DFT results

Na2HgO2 in I4/mmm, +2.4% shear strain between [100] and [001] / LDA / energy relative to the unstrained structure: 0.179 meV/atom / σ_shear: 0.256 GPa
ordered In0.75Al0.25As in Cm, [100] axis strained uniaxially by +2% / PBE / energy relative to the unstrained structure: 2.801 meV/atom / uniaxial stress (tension positive): 1.730 GPa
CoNiO2 in P2/m, -3% biaxial strain in the (010) plane / CHGNet 0.3.0 (machine-learned potential) (remark: doubtful) / energy relative to the unstrained structure: 9.034 meV/atom / ⟨σ∥⟩ (tension positive): -5.378 GPa
Cd4SSe2Te in Pmm2, [010] axis strained uniaxially by -2% / PBEsol / energy relative to the unstrained structure: 1.791 meV/atom / uniaxial stress (tension positive): -0.907 GPa
SiO2 in Cmcm, (100) biaxial strain, ε∥ = +1%, ε⊥ = 0 / Tersoff (force field) / energy relative to the unstrained structure: 2.740 meV/atom / ⟨σ∥⟩ (tension positive): 2.179 GPa
ZnSnO2 in Pm, -0.75% (001) biaxial strain / PBE / energy relative to the unstrained structure: 0.519 meV/atom / ⟨σ∥⟩ (tension positive): -0.581 GPa
Pb6SnSe7 in I4/mmm, [001] axis strained by +2%, remaining dimensions unchanged / PBE / energy relative to the unstrained structure: 3.929 meV/atom / uniaxial stress (tension positive): 2.024 GPa
ordered Ba0.5Ca0.5F2 in R-3m, (11-20) biaxial strain, ε∥ = +1.5%, ε⊥ = 0 / PBE / energy relative to the unstrained structure: 3.284 meV/atom / ⟨σ∥⟩ (tension positive): 1.931 GPa
Al2AsSb in R3m, +2% biaxial strain in the (11-20) plane / CHGNet 0.3.0 (machine-learned potential) / energy relative to the unstrained structure: 2.434 meV/atom / ⟨σ∥⟩ (tension positive): 0.783 GPa
W2TiVO8 in Pmmm, under +1.8% shear between [010] and [001] / PET-OMat-S (machine-learned potential) (remark: doubtful: it relaxed to a cell whose proportions differ from the given one's by over 8%) / energy relative to the unstrained structure: 0.502 meV/atom / σ_shear: 0.770 GPa
Co2AgCu2 in R-3m, (0001) biaxial strain, ε∥ = +2.4%, ε⊥ = 0 / EAM (force field) / energy relative to the unstrained structure: 12.69 meV/atom / ⟨σ∥⟩ (tension positive): 6.228 GPa
Ti2NbVN4 in R3m, -1.5% biaxial strain in the (10-10) plane / GFN1-xTB (tight binding) / energy relative to the unstrained structure: 3.444 meV/atom / ⟨σ∥⟩ (tension positive): -5.532 GPa